DFT results

formula, space group, measured, method, result
TiLa2O5, C2/m, TiLa2O5 (Pnma): density 5500 kg/m³, r²SCAN, mass density 5.61 g/cm3; crystal binding energy relative to isolated atoms 6.98 eV atom⁻¹
RuOI2, Immm, -, r²SCAN+rVV10, mass density 6.30 g/cm3; crystal binding energy relative to isolated atoms 3.60 eV atom⁻¹; D(E_F) 0.111 per eV per atom
InAg2Ge, Cmcm, -, r²SCAN, mass density 8.19 g/cm3; energy relative to competing phases 39 meV/atom; crystal binding energy relative to isolated atoms 3.01 eV atom⁻¹; D(E_F) 0.23 per eV per atom
BiSbCl8, P2, -, rev-vdW-DF2, mass density 3.44 g/cm3; energy relative to competing phases 31 meV/atom